Computed values

Compound & Symmetry & System & Method & Remark & ω_max(Γ) [cm⁻¹] \\
\hline
C₄Cl₃CoO₄Ge & #146 & at 0.5 GPa & HSE06+D3(BJ) & without LO-TO splitting & 2234 \\
C₂₈H₂₂O₂S₄ & #14 & at 0.5 GPa & rVV10 & without LO-TO splitting & 3168 \\
RbReO4 & I41/a & +1% biaxial strain in the (100) plane & r2SCAN & without LO-TO splitting & 999 \\
CaZn2Bi2 & P-3m1 & - & r2SCAN & without LO-TO splitting & 175 \\
Y₃TaCo₈ & #160 & - & SevenNet-l3i5 (machine-learned potential) & without LO-TO splitting & 263 \\
In₄GaN₅ & #82 & - & PBEsol & without LO-TO splitting & 599 \\
Sn₇Ge₇Si₂ & #156 & - & SevenNet-l3i5 (machine-learned potential) & without LO-TO splitting & 317 \\
YRh₂B₂C & #139 & - & HSE06 & without LO-TO splitting & 1287 \\